Calculated properties

| Compound | System | Method | Remark | Result |
|---|---|---|---|---|
| the gas-phase reaction CoCp(CO)(PEt3) → CoCp(PEt3) + CO | - | PBE0-D3(BJ) | - | R(Co-C_LG) in the reactant, LG = leaving group 1.693 Å; total Wiberg-Mayer bond order to the leaving ligand 1.12; relaxed force constant of the breaking bond 397 N/m; Bader charge of the leaving ligand in the reactant -0.31 e; electronic dissociation energy to unrelaxed fragments 177 kJ/mol |
| gas-phase reaction Co(MeCp)(C2H4)2 → Co(MeCp)(C2H4) + C2H4 | - | PBE0-D3(BJ) | - | R(Co-C_LG) in the reactant, LG = leaving group 2.002 Å; total Wiberg-Mayer bond order to the leaving ligand 1.01; Bader charge of the leaving ligand in the reactant -0.20 e; electronic dissociation energy to unrelaxed fragments 144 kJ/mol |
| gas-phase reaction CoCp(CO)(py) → CoCp(py) + CO | py: pyridine | PBE0-D3(BJ) | a ground state's spin is unsure | R(Co-C_LG) in the reactant, LG = leaving group 1.787 Å; total Wiberg-Mayer bond order to the leaving ligand 0.95; relaxed force constant of the breaking bond 258 N/m; Bader charge of the leaving ligand in the reactant -0.30 e; electronic dissociation energy to unrelaxed fragments 173 kJ/mol |
| gas-phase reaction Co(CO)2(NO)(PEt3) → Co(CO)(NO)(PEt3) + CO | - | PBE0-D3(BJ) | - | R(Co-C_LG) in the reactant, LG = leaving group 1.774 Å; total Wiberg-Mayer bond order to the leaving ligand 0.75; relaxed force constant of the breaking bond 264 N/m; Bader charge of the leaving ligand in the reactant -0.22 e; electronic dissociation energy to unrelaxed fragments 194 kJ/mol |
| the gas-phase reaction Co(MeCp)(CO)2 → Co(MeCp)(CO) + CO | - | PBE0-D3(BJ) | - | R(Co-C_LG) in the reactant, LG = leaving group 1.724 Å; total Wiberg-Mayer bond order to the leaving ligand 0.96; relaxed force constant of the breaking bond 354 N/m; Bader charge of the leaving ligand in the reactant -0.19 e; electronic dissociation energy to unrelaxed fragments 169 kJ/mol |